Calculated properties

- ZrTe2O8, ultrathin sheet: GGA-PBEsol ionization potential 9.02 eV
- HfSSe, ultrathin sheet: HSE06@PBE ionization potential 6.12 eV
- Sb2SeTe2, ultrathin sheet, +2.4% biaxial strain in its plane: GGA-PBEsol (remark: doubtful) ionization potential 5.09 eV
- B2PN, ultrathin sheet: HSE ionization potential 5.56 eV
- zirconium disulfide, ultrathin sheet: GGA-PBE ionization potential 6.86 eV
- Mo2S3Se, sheet: GGA-PBE (remark: doubtful) ionization potential 5.57 eV
- Ga2TeSe, sheet: r²SCAN (remark: doubtful) ionization potential 5.80 eV
- SnSb2S2Te2, sheet, -0.5% biaxial strain in its plane: HSE06@PBE (remark: doubtful) ionization potential 4.60 eV
- Bi3SbTe6, ultrathin sheet, +1.2% uniaxial strain along a shortest lattice vector: HSE06@PBE ionization potential 5.56 eV
- Ti3S5Se, ultrathin sheet, on the lattice of Hf3S5Se: GGA-PBEsol (remark: doubtful) ionization potential 5.95 eV
- indium monoselenide, ultrathin sheet, +3% biaxial strain in its plane: GGA-PBE ionization potential 5.81 eV
- FeCrBr6, ultrathin sheet, -0.8% biaxial strain in its plane: rSCAN (remark: not the ground state) ionization potential 6.99 eV
- SnMgS2, ultrathin sheet, +4% uniaxial strain along a shortest lattice vector, other dimensions held: LDA (remark: doubtful) ionization potential 6.18 eV
- Pb2Sc2S5, ultrathin sheet: LAK ionization potential 6.77 eV
- tungsten ditelluride, ultrathin sheet: GGA-PBE ionization potential 4.60 eV
- arsenic telluride, ultrathin sheet, +2.4% biaxial strain in its plane: PBE+D3(BJ) ionization potential 4.90 eV
- MoWSe4, ultrathin sheet, -2.4% biaxial strain in its plane: HSE06@PBE (remark: doubtful: the step to a band edge, which was taken from another method's bands, may not hold here) ionization potential 5.25 eV
- gallium selenide, ultrathin sheet, +3% uniaxial strain in its plane, at right angles to a shortest lattice vector, other dimensions held: HSE06@PBE ionization potential 6.22 eV
- BiSb5Se9, ultrathin sheet, +2.4% uniaxial strain in its plane, at right angles to a shortest lattice vector, other dimensions held: WC ionization potential 5.49 eV
- AlS, sheet: HSE06@PBE ionization potential 5.85 eV
- TiHfAs2Br2, ultrathin sheet: PBE+U (remark: doubtful) ionization potential 5.03 eV
- tin dioxide, ultrathin sheet, +1% uniaxial strain in its plane, at right angles to a shortest lattice vector: vdW-DF2 ionization potential 8.59 eV
- MoWTe4, ultrathin sheet: LDA ionization potential 5.00 eV
- SnSb2Te4, sheet, -0.8% biaxial strain in its plane: GGA-PBE ionization potential 4.84 eV